one-shot HSE06 on r2SCAN+rVV10 orbitals and geometries predicts that an unsupported slab model of β-Ga2O3(001) built from 6 cation layers of the C2/m crystal (indexed on a 12.2 × 3.0 × 5.8 Å cell, 2×1 cell, with 1 × (O replaced by 2 Cl) on each face per 37 Å² cell) (remark: not checked against measurements; the k-mesh can miss a band edge) has an E_vac − E_CBM(bulk) averaged over both faces of 5.19 eV.
PBE0-D3(BJ)/SMD//B3LYP-D4 gives the aqueous cleavage of the Si-O bond of Si(NH2)2(OH)-OSiH3 (a cluster model of silicon oxynitride) by HF with H3PO4 (3 further explicit waters, etchant at 1 mol/L, its parts already together, an alternative to the lowest path found, associative path) (remark: this method missed its lab check) a Δ‡G at 25 °C (greatest increase from the reactants or any preceding local minimum) of 64.6 kJ mol⁻¹.
rev-vdW-DF2 predicts that an ordered monolayer of the alcohol C8H18O (R-OH → RO* + H*, R = octyl, H* on a surface anion) on bare RuO2(110) surface (5.1 molecules per nm², 2 per cell) (remark: r2SCAN+rVV10's magnetism here may be an artefact; protons moved, so the layer isn't quite the equation's product; without spin, though the layer may be magnetic) has a number of gauche torsions along the tails, Ng of 0 per cell, an average number of bonds formed with the substrate of 1 per molecule and an average O(molecule)–Ru(surface) bond distance of 2.09 Å.
RPBE at r2SCAN's lattice gives the As_N-B_Ga associate in wurtzite GaN (charge +2, C1 symmetry, local vibrational mode: the 2nd highest of 8) a harmonic vibrational wavenumber of 894 1/cm.
transition-state theory on r2SCAN+rVV10 predicts that the reaction Sr-O + NH3 → Sr-NH2 + H-O of one molecule with one Sr-O bond in SrTiO3 glass (at one 2.5 Å bond picked as typical, with the attacked Sr bonded to 8 O, and the leaving O to 1 Ti and 3 Sr at angles of 94°, 106° and 114° to the bond) (remark: not checked against measurements; a learned potential made the glass; other bonds change too; no tunnelling or back reaction) has a lg A at 25 °C (prefactor A in s⁻¹, incl. ZPVE contribution) of 14.6, a lg A at 400 °C (prefactor A in s⁻¹, incl. ZPVE contribution) of 14.1 and a lg A at 900 °C (prefactor A in s⁻¹, incl. ZPVE contribution) of 14.0.
DD-PBE0 on HSE06 geometries gives the S_N-Ti_Al associate in wurtzite AlN (No. 186) (charge +1, spin 1/2, about Cs symmetry, nucleus: S with 3 Al at 2.21 Å and 1 Ti at 2.36 Å, part of the defect, 2.36 Å from the atom with the most spin) (remark: the isotropic part lacks core polarization) an isotropic ³³S hyperfine constant of -8.30 MHz and a ³³S anisotropic hf interaction constant b (A_parallel = a_iso + 2b) of -0.62 MHz.
optB88-vdW on rev-vdW-DF2 geometries predicts that an ordered monolayer of the phosphonic acid C12H24F3O3P (R-PO(OH)2 → RPO3H* + ½ H2, R = 12,12,12-trifluorododecyl) on Ta(110) (clean surface) (remark: not checked against measurements; a small difference, which magnifies errors) has a differential reaction energy per molecule from 3.26 to 3.72 molecules/nm² (negative = favorable) of -3.0 eV and a differential reaction energy per molecule from 3.72 to 4.35 molecules/nm² (negative = favorable) of -4.7 eV.
DD-PBE0 on HSE06 geometries gives the B_N-Mg_B associate in h-BN (No. 194) (at the measured lattice, charge 0, spin 1/2, about C1 symmetry, nucleus: N with 3 B at 1.44 to 1.45 Å, 3.15 Å from the atom with the most spin, mean of 2 alike) a ¹⁴N Fermi contact hyperfine constant of 3.57 MHz, a nitrogen-14 anisotropic hyperfine parameter (A∥ − a)/2 of 1.19 MHz, a ¹⁴N quadrupole coupling constant e²qQ/h of -0.13 MHz and an atomic spin population (Voronoi partitioning) of 0.022 electrons.
rev-vdW-DF2 predicts that chd adsorbed on Rh(111) precovered with 6.0 Cl per nm² (1.01 nm² cell, chd: 1,3-cyclohexadiene) (remark: this method missed its lab check on clean surfaces) has an adsorption energy, with more negative values meaning stronger binding of -1.20 eV and a weakening of adsorption relative to the clean surface (positive if weaker) of 1.20 eV.
r2SCAN+rVV10 gives a bilayer of H-MoSTe (S-Mo-Te from the bottom) on H-MoSTe (Te-Mo-S from the bottom) sliding from AbA BcB to AbA CaC stacking (sites lettered from the bottom, anions in capitals) (remark: this method missed its lab check) a width of a shear stacking boundary according to the Frenkel-Kontorova model of 3.77 nm.
r2SCAN+rVV10//rev-vdW-DF2 predicts that the reaction Sc(cyclo[CCHCHCHCH])CpCl* → ScCpCl* + cyclo[CCHCHCHCH]* on Sc/Si-terminated ScSi(010) (axes c < a < b) (remark: this method puts whole depositions too far uphill) has a ΔE_rxn (species adsorbed separately) of 1.00 eV.
transition-state theory on r2SCAN+rVV10 predicts that the reaction O-GaEt2* + O3 → O-GaEt(CH2CH2-OOOH)* (oxidant's insertion; following O-H* + GaEt3 → O-GaEt2* + C2H6; the grafted Ga is bonded to one O and one OH of the surface) on α-cristobalite SiO2(101) surface with a single-silanol density of 4.9 nm⁻² (1.63 nm² cell) (remark: not checked against measurements; a higher saddle may lie on the way; a lower path may exist; one determinant describes ozone poorly) has a log rate (base 10, s⁻¹ per free site) with the gas at 1 Torr as the initial state, at 300 °C of 4.3 and a log rate (base 10, s⁻¹ per free site) with the gas at 1 Torr as the initial state, at 400 °C of 4.0.
binary-encounter-Bethe (BEB) theory on G0W0 levels//ωB97X-D3(BJ) gives gaseous HOCO (name: hydroxyformyl radical) (remark: not checked against measurements) an electron energy at which the ionization cross section peaks of 96 eV.
ωB97M-V/C-PCM//B3LYP-D4 predicts that the aqueous cleavage of the Si-N bond of Si(OH)-NH at a corner of the cage Si4(NH)6, whose other corners bear H (a cluster model of silicon nitride) by H3PO4 (3 further explicit waters, etchant at 1 mol/L, associative path) (remark: this method missed its lab check) has a free energy of intermediate 1 (adduct) at 25 °C with respect to the separated reactants of -22.2 kJ mol⁻¹, a G(INT2, adduct) − G(separated reactants) at 25 °C of -29.2 kJ mol⁻¹, a G(TS2) − G(separated reactants) for H transfer at 25 °C of -24.8 kJ mol⁻¹ and a Gibbs free energy change for forming the third intermediate (adduct) from the isolated reactants at 25 °C of -28.8 kJ mol⁻¹.
GGA-PBEsol predicts that the band of the rock of CH3 bonded to Si (mixed with the antisymmetric Si-C stretch of CH3 bonded to Si; the 2nd highest in wavenumber of 3 such; 2 modes per cell) at the reacting site after the step O-H* + SiMe3(NMe2) → O-SiMe3* + HNMe2 on hydroxylated bixbyite Y2O3(111) slab carrying 3.1 bridge-bonded OH per nm² (1.9 nm² cell) (remark: not checked against measurements; the product may have lower forms; rough, from few k-points) has a total in-plane IR intensity per cell (both components added) of 91 km/mol.
HSE gives a C vacancy near the interface of Al2O3 on 4H-SiC(0001) (5.9 Å into the 4H-SiC from interface 2, the C face, (000-1), of 4H-SiC against Al2O3, at a site bonded to 4 Si) (remark: one site in one model) a spin-only total magnetic moment of the supercell, charge state +1 of 1 Bohr magnetons, a shortest distance between Si atoms on opposite sides of the vacancy, charge state +1 of 2.91 Å and a largest Hirshfeld-projected spin on any one atom, an Si atom, charge state +1 of 0.20 Bohr magnetons.
r2SCAN on HSE06 geometries gives the Al_Si-H_i associate in hafnon (HfSiO4) (charge +1, spin 1/2, about C1 symmetry, nucleus: Hf with 8 O at 2.05 to 2.31 Å, 2.2 Å from the atom with the most spin) an atomic spin population (Voronoi partitioning) of -0.011 electrons.
r2SCAN+rVV10 gives a bilayer of α-In2Se3-type Al2Te3 (fourfold side down) in AbBcA CbBaC stacking (sites lettered from the bottom, anions in capitals) (remark: rough, as the gap is nearly or fully closed) an interlayer distance between facing atomic planes of 3.567 Å, an ω_shear (rigid layers) of 11.1 1/cm and an interlayer breathing mode frequency in the rigid-layer approximation of 20.0 1/cm.
RPBE on r2SCAN geometries gives the point defect Ta_i in NbSi2 (No. 180) (remark: not checked against measurements; it pushes an atom of Nb off its site) a solution energy of Ta relative to bulk Ta of 4.59 eV.
PBEsol on rescaled r2SCAN geometries gives a freestanding 1.2 nm (10-10) film of TaSi2 (No. 180) (17 atomic layers, both faces Si-terminated and cut 0.66 Å above the next Si layer, 300 K, current along [1-210]) (remark: not checked against measurements) a Sharvin conductance per width GSh/W at a Fermi-level offset of -0.2 eV of 3.89 G₀/nm, a Sharvin conductance per width GSh/W at a Fermi-level offset of -0.1 eV of 3.79 G₀/nm, a Sharvin conductance per width GSh/W at a Fermi-level offset of +0.1 eV of 4.74 G₀/nm and a Sharvin conductance per width GSh/W at a Fermi-level offset of +0.2 eV of 4.12 G₀/nm.
HSE gives the Al_Sn-F_O associate in rutile SnO2 (No. 136) (charge +1, spin 1/2, about Cs symmetry, nucleus: Sn with 6 O at 2.06 to 2.07 Å, 4.62 Å from the atom with the most spin) (remark: the isotropic part lacks core polarization) a principal ¹¹⁹Sn hyperfine coupling constant of smallest magnitude of 14.3 MHz, an intermediate-magnitude principal value of the ¹¹⁹Sn hyperfine tensor of 14.4 MHz and a largest-magnitude ¹¹⁹Sn A-tensor principal component of 15.5 MHz.
HSE06-D3(BJ)//r2SCAN+rVV10 predicts that the reaction O-H* + InMe3 → O-InMe2* + CH4 (first ligand exchange) on 4H-SiC(0001) fully terminated by OH on the top-layer Si atoms, one per atom (0.98 nm² cell) (remark: not checked against measurements; on the hexagonally stacked one of this polytype's two terraces) has a reactant adsorption energy (negative if bound) of -0.72 eV, a ΔE from infinitely separated reactants to infinitely separated products of -1.68 eV, a reaction energy ΔEr before product desorption, referenced to the separated reactants of -1.87 eV and an E_des of the gas-phase product of 0.18 eV.
r2SCAN ΔSCF on HSE06 geometries predicts that an O atom (bonded to 3 Al at 1.81 to 1.83 Å; 2.6 Å from the defect's centre; 2.3 Å into the amorphous Al2O3 from the interface) at an O vacancy (charge +2; at the interface) in a stack of o-Hf0.5Zr0.5O2(100) on a-Al2O3 (remark: atoms' shifts narrowly missed their lab check; one small model of the interface; the alloy is an ordered stand-in; includes this model's interface dipole) has an O 1s core-level shift from the average line within undefected orthorhombic-phase Hf0.5Zr0.5O2 of 1.43 eV.
RPBE//rev-vdW-DF2 predicts that the reaction Mo(PhMe)2(g) + 20 CH3CH(CH3)OH(g) → Mo(s) + 20 CH3C(CH3)O(g) + 14 CH4(g) (remark: this method missed its lab check, putting depositions too far uphill) has a reaction energy without zero-point or thermal corrections of -5.43 eV, a ΔG at 200 °C with each gas at 1 bar of -18.20 eV, a ΔG at 300 °C with each gas at 1 bar of -20.46 eV and a ΔG at 400 °C with each gas at 1 bar of -22.70 eV.